First-principles data

Task: estimate the HSE06 result for a (100) slab of Fe2Co2Ni (space group I4mm, No. 107) (7.4-Å-thick slab) (remark: doubtful: the run may have ended in a false, metastable or unconverged electronic or spin state).
Answer: work function 4.15 eV

Task: estimate the HSE06 result for a (110) slab of Y4AuAl3 (space group P4/mmm, No. 123) (7.6-Å-thick slab).
Answer: work function 3.65 eV

Q: What does vdW-DF3-opt1 give for a (100) slab of Pd2CuIn (space group I4/mmm, No. 139) (6.1-Å-thick slab)?
A: The work function is 4.66 eV.

Q: What does BLYP give for a (100) slab of MgSc2Au2 (space group P4/mbm, No. 127) (19.1-Å-thick slab)?
A: The work function is 2.70 eV.